Calculated properties

compound; case; theory; longest W-C bond length within the adsorbate [Å]
W(CH₃)₆ adsorbate on tetragonal WSi₂(112) (Si termination) precovered with CH₃ at 4.8 nm⁻²; surface cell area 1.24 nm²; rev-vdW-DF2; 2.19